First-principles data

crystal, symmetry, case, functional, remark, result
Ga2CS, P3m1, -, GGA-PBEsol, -, bulk modulus B_0 96 GPa
Zr3Se2S4, P-1, -0.5% biaxial strain in the (001) plane, TASK, -, directional harmonic mean hole mass ⟨1/m_h*⟩⁻¹ 0.805 m0
tetragonal Ru₂PbSrO₆, "I4̄2m, no. 121", -, LDA, -, net spin moment 0.28 μ_B/atom
trigonal ordered AlTe₀.₂₅Se₀.₂₅S₀.₅, "P3m1, no. 156", P3m1 atomic arrangement with 12% mixed pairs, HSE06@PBE, -, calculated band gap E_g 0.98 eV
monoclinic ordered WVGe₁.₅Si₂.₅, "Pm, no. 6", -, GGA-PBEsol, -, atomic volume 13.5 Å³/atom
orthorhombic AlIn₆BN₂P₆, "Imm2, no. 44", -, GGA-PBE, -, lattice parameter along the a axis 7.725 Å; unit cell dimension b 7.809 Å; lattice parameter c 11.06 Å; mass density 4.680 g/cm³; avg. NN distance r_NN 2.179 Å; shortest N–neighbor distance in the first coordination shell 2.197 Å
monoclinic ordered RuGe₀.₅Si₀.₅, "P2₁, no. 4", -, GGA-PBEsol, -, average Ru-site bond length (13 nearest neighbors) 2.724 Å
CdI2-type magnesium iodide, "P3̄m1, no. 164", +1% isotropic strain within the (0001) plane, LDA, -, m_e* 0.43 m0
tetragonal ZrAl₂SrO₆, "P4/mmm, no. 123", -, LAK, -, calculated minimum direct energy gap 2.829 eV
orthorhombic Pb₄CGe₃, "Amm2, no. 38", -, revPBE, -, "near-Fermi-level density of states (DOS, window half-width ≈ 0.2 eV) 0.264 states/eV per atom"
cubic BiTl, "Pm3̄m, no. 221", -, revPBE+D3(BJ), -, atomic volume 29.5 Å³/atom
rhombohedral ordered GdSe₀.₅S₀.₅, "R3̄m, no. 166", -, GGA-PBE, -, Fermi velocity averaged over the Fermi surface 2.996 10⁵ m/s; largest single-site spin moment (m_max) 6.865 μ_B
Sn4GeS2Se8, P3m1, -, rev-vdW-DF2, doubtful: the gap is so narrow that the bands may be crossed or inverted, calculated minimum direct energy gap 0.416 eV
KLaTi2O6, P4/mmm, +1.2% biaxial strain in the (001) plane, PET-OMat-S+D3(BJ) (machine-learned potential), -, energy relative to the unstrained structure 3.476 meV per atom; avg. in-plane stress (+ = tension) 3.779 GPa
trigonal ordered HfSe₀.₅Te₁.₅, "P3m1, no. 156", -, LAK, doubtful: it includes the strain energy of another functional's geometry, ΔH_f -0.80 eV atom⁻¹
Ca4Te3Se, Pm-3m, -, GGA-PBEsol, -, m_e* 0.34 m0